According to TASK, an O vacancy with added H near the Si4O5N2/Si(001) interface (4.7 Å deep in a-Si4O5N2, measured from interface 1) (remark: one site in one model; one charge is only metastable; the passivant doesn't stay bonded at the defect; the defect moves or rebonds away from this site; its rebonding leaves an atom further out short of a bond; its depth differs with its charge; the same calculation in HSE06 missed its lab check) has a transition level above valence band of Si (+3/+2) of -1.17 eV, a transition level above valence band of Si (+3/+1) of -1.52 eV and a transition level above valence band of Si (+2/+1) of -1.87 eV.